With r²SCAN, we obtain for Ca5Zr3F22 (space group P21212) a root-mean-square displacement of Ca along one axis at 298 K of 0.091 angstrom, a root-mean-square displacement of Zr along one axis at 298 K of 0.067 angstrom and a root-mean-square displacement of F along one axis at 298 K of 0.107 angstrom. With r²SCAN, we obtain for ScSnNbO6 (space group P42nm) a root-mean-square displacement of Sc along one axis at 298 K of 0.068 angstrom, a root-mean-square displacement of Sn along one axis at 298 K of 0.058 angstrom, a root-mean-square displacement of Nb along one axis at 298 K of 0.061 angstrom and a root-mean-square displacement of O along one axis at 298 K of 0.075 angstrom.